[r²SCAN+rVV10] a free-standing (010) film of 6 cation layers cut from monoclinic (P21/c) Hf0.5Zr0.5O2, Hf and Zr in alternate planes, with 1 × (O added as a peroxide) on each face per 27 Å² cell (remark: not checked against measurements): surface relaxation of the metal-layer spacing d_1,2 compared with the bulk crystal (first layer outermost, mean of both surfaces) = -8.6 %, surface relaxation of the metal-layer spacing d_2,3 compared with the bulk crystal (first layer outermost, mean of both surfaces) = 1.8 %, surface relaxation of the metal-layer spacing d_3,4 compared with the bulk crystal (first layer outermost, mean of both surfaces) = -0.7 %
[r²SCAN+rVV10] freestanding HfO₂ membrane with (101) faces and 2 cation layers, derived from the tetragonal P42/nmc polymorph, indexed on a 3.6 × 3.6 × 5.2 Å cell, in-plane lattice relaxed, with areas as cut, bare (remark: this method missed its lab check; the film left that phase as it relaxed, and what it became depends on the search): surface relaxation of the metal-layer spacing d_1,2 compared with the bulk crystal (first layer outermost, mean of both surfaces) = 4.0 %
[r²SCAN+rVV10] freestanding ZrO₂ membrane with (100) faces and 8 cation layers, derived from the tetragonal P42/nmc polymorph, indexed on a 3.6 × 3.6 × 5.2 Å cell, with 3 NH3 taken up on each face per 37 Å² cell (remark: not checked against measurements): surface relaxation of the metal-layer spacing d_1,2 compared with the bulk crystal (first layer outermost, mean of both surfaces) = -15.1 %, surface relaxation of the metal-layer spacing d_2,3 compared with the bulk crystal (first layer outermost, mean of both surfaces) = 10.9 %, surface relaxation of the metal-layer spacing d_3,4 compared with the bulk crystal (first layer outermost, mean of both surfaces) = -6.2 %, surface relaxation of the metal-layer spacing d_4,5 compared with the bulk crystal (first layer outermost, mean of both surfaces) = 5.7 %